Simulation summary

With rev-vdW-DF2, we obtain for In2AgZn (Fm-3m, No. 225) a calculated energy gap of 0.00 eV. Calculations on ZrTa7C8 (P2/m, No. 10) (at p = 5 GPa) with optB88-vdW yield a density of states within about 0.4 eV of the Fermi energy of 0.312 states/eV per atom. With DFT (r2SCAN), we obtain for ZrN (P-6m2, No. 187) (remark: doubtful: it includes the strain energy of another functional's geometry) a relative energy E_rel vs. the NiAs-type polymorph of 50.55 meV/atom. Calculations on In2Y3Al3N8 (Cm, No. 8) with DFT (PBE) yield a density ρ of 4.858 g/cm^3, a ⟨dNN⟩ of 2.031 Å, a cell parameter a of 23.12 Å, a cell length b of 3.491 Å, a c-axis lattice parameter of 6.033 Å and an angle β between the conventional lattice vectors a and c of 104.6 deg. Calculations on ScZnTlC2 (P-4m2, No. 115) with DFT (PBE) yield an E_f of 0.68 eV per atom. Calculations on C14 Laves phase TiFe2 (P63/mmc, No. 194) with rSCAN (remark: doubtful) yield a magnetic moment of 1.05 μ_B/atom. Calculations on ordered ZnS0.75Se0.25 (Pm, No. 6) with DFT (PBE) yield a calculated energy gap of 1.88 eV. With DFT (LDA), we obtain for hexagonal Ge2Sb2Te5 (under biaxial strain of -0.8% in the (0001) plane) a volume of 28.6 Å3/atom. With DFT (LDA), we obtain for CdPbS2 (P-4m2, No. 115) an E_f of -0.46 eV per atom. With DFT (LDA), we obtain for CuCdS2 (P-4m2) an E_f of -0.46 eV per atom. Calculations on MnCoTe2S2 (Pm, No. 6) with PET-OMat-S (machine-learned potential) (remark: without LO-TO splitting) yield a top zone-centre optical mode of 338 cm-1. Calculations on monoclinic HfO2 (P21/c, No. 14) (under biaxial strain of -1% in the (001) plane) with DFT (PBE) yield an E(ε) − E(0) of 3.106 meV/atom and an average in-plane stress (σxx + σyy)/2 (tensile > 0) of -4.057 GPa.